DFT (PBE) run on cubic GaCd₂Na (F4̄3m) finished: calculated E_gap = 0.0 eV
DFT (PBE) run on orthorhombic CSi₂ (Imma), (100)-oriented surface, 7.7 Å thin film finished: work function φ = 4.4 eV
PBE+D3(BJ) run on monoclinic ordered W₀.₅Mo₀.₅S₁.₅Se₀.₅ (Cm), antimony on the sulfur site (Sb_S) (site 5 of 6), 16.7% Sb substitution finished: a-axis length = 26.22 Å, lattice constant b = 3.157 Å, lattice constant c = 5.554 Å, mean dopant–neighbour distance over the 3 closest atoms = 2.832 Å, atomic volume change ΔΩ/Ω_0 = 4.625 %
DFT (PBEsol) run on orthorhombic ordered Sn₀.₅Si₀.₅O₂ (Cmmm), nitrogen on the oxygen site (N_O) (3-fold site), 1 out of 16 (remark: doubtful) finished: maximum local spin moment = 0.267 Bohr magnetons
DFT (PBE) run on WTi3C4 (R-3m) finished: a-axis length = 3.066 Å, lattice constant c = 30.18 Å
optB88-vdW run on Sn2STe (R-3m), (11-20) surface, 8.5 Å film (remark: doubtful: it includes the strain energy of another functional's geometry) finished: surface energy per unit area = 0.4 J m⁻²
rev-vdW-DF2 run on WMoO6 (Pmn21) finished: mean atomic volume = 13 Å³/atom
DFT (PBE) run on tetragonal PbSrBa₂O (P4/mmm) finished: calculated E_gap = 0.0 eV
DFT (PBE) run on rock-salt TaC (Fm3̄m), vanadium on the tantalum site, 1 out of 16 finished: a-axis length = 4.464 Å, mean dopant–neighbour distance over the 6 closest atoms = 2.204 Å, atomic volume change ΔΩ/Ω_0 = -0.974 %
SevenNet-l3i5 (machine-learned potential) run on α-MgCl₂ (R3̄m), neutral magnesium vacancy (V_Mg), Cl-rich chemical potentials, 36 atoms per supercell, biaxial ε_∥ = +2% in (0001) (remark: doubtful: it includes the strain energy of another functional's geometry) finished: formation energy E_f = 1.4 eV
RPBE run on orthorhombic ordered In₀.₂Ga₀.₄Al₀.₄As (Imm2), (010)-oriented surface, 6.1 Å thin film finished: electron affinity = 4.7 eV
WC run on monoclinic ordered ZnS₀.₂Se₀.₄Te₀.₄ (Cm), neutral zinc vacancy (V_Zn) (next to 4 Te), supercell of 30 atoms finished: maximum local spin moment = 0.023 Bohr magnetons
DFT (PBE) run on rhombohedral ordered LiTa₀.₅Nb₀.₅O₃ (R3), neutral lithium vacancy (V_Li) (site 2 of 2), supercell of 40 atoms finished: average nearest-neighbor outward relaxation at the defect site = 0.106 Å, maximum change in position of a host atom = 0.133 Å
DFT (PBE) run on monoclinic Al₂GaInPN₃ (Pm) finished: density = 4.127 g cm⁻³, average nearest-neighbor distance ⟨d_NN⟩ = 1.981 Å, a-axis length = 6.010 Å, lattice constant b = 3.409 Å, lattice constant c = 6.424 Å, conventional unit cell angle β = 107.8 deg
DFT-LDA run on hexagonal WTaS₂Se₂ (P6̄m2), neutral tantalum-on-tungsten antisite defect (Ta_W), vs. pure elements, 24 atoms/cell (remark: doubtful: it includes the strain energy of another functional's geometry) finished: formation energy E_f = -1.1 eV
PBE0@PBE run on tetragonal Ge₂CO₂ (I4̄m2), ultrathin sheet, layer count 3 finished: valence band maximum below the vacuum level = 8.7 eV